Simulation summary

clean buckled-dimer Ge(100)-p(2×2), reaction Zr(NMe2)4 → Zr(NMe2)3* + NMe2* (dissociative adsorption), 1.28 nm² simulation cell; r2SCAN+rVV10 (remark: crowded by its periodic images; the saddle may be that of another motion); Zr-Ge distance at the transition state (a bond that the reaction forms) 2.73 Å; N-Ge distance at the transition state (a bond that the reaction forms) 1.91 Å; Zr-N distance at the transition state (a bond that the reaction breaks) 3.34 Å; lower bound on the transition state's imaginary frequency 27 cm-1